monoclinic Ga2O3, pair made of a N dopant on an O site and an O vacancy defect, charge 0, spin 1/2, on the O site with 3 Ga at a mean 1.91 Å and the O site with 4 Ga at a mean 2.01 Å, about Cs symmetry, nucleus: Ga with 3 O at 1.85 to 1.88 Å, with the most spin | HSE06 (remark: this charge is never the stable one; the isotropic part lacks core polarization) | ⁶⁹Ga A-tensor eigenvalue of least magnitude: 2508 MHz | ⁶⁹Ga principal hyperfine coupling constant (second largest in magnitude): 2509 MHz | ⁶⁹Ga A-tensor eigenvalue of largest magnitude: 2750 MHz
wurtzite GaN in P63mc, Ni on Ga's site, charge 0, spin 3/2, about C3v symmetry, nucleus: Ga with 4 N at 1.94 to 1.96 Å, 3.17 Å from the atom with the most spin, mean of 3 alike, the higher in isotropic coupling's size of 2 such | HSE06 (remark: the isotropic part lacks core polarization) | ⁶⁹Ga A-tensor eigenvalue of least magnitude: -1.97 MHz | ⁶⁹Ga principal hyperfine coupling constant (second largest in magnitude): -4.45 MHz | ⁶⁹Ga A-tensor eigenvalue of largest magnitude: -5.52 MHz